Simulation summary

| Formula | System | Functional | Remark | Integrated s spin density within the atom's PAW sphere [electrons] | l = 1 projected spin population in the atom's PAW augmentation sphere [electrons] | Local d spin magnetization in the PAW sphere [electrons] |
|---|---|---|---|---|---|---|
| low-density non-crystalline InGaZnO4 (mass density 5.24 g/cm³) | In atom (neighbours O at 2.03, 2.17, 2.25 and 2.33 Å; nearest metal In at 2.99 Å; 2.25 Å from the defect) with the most spin in its sphere at an O vacancy holding one H (charge 0; as H on metal; the missing O was bonded to 2 In and 2 Zn; nearest metals In at 1.8 Å, In at 2.2 Å, Zn at 2.3 Å, Zn at 2.5 Å and Ga at 4.0 Å) | LAK on r²SCAN geometries | a learned potential made the glass; this form is never the stable one in HSE06 | 0.134 | 0.070 | 0.001 |